Calculated properties

CaPbSn₂Te₂S₂ in No. 74; HSE06 (remark: doubtful: it includes the strain energy of another functional's geometry); alloy formation enthalpy from the Imma parent compounds CaPbSn₂Te₄ and CaPbSn₂S₄ 88.88 meV per atom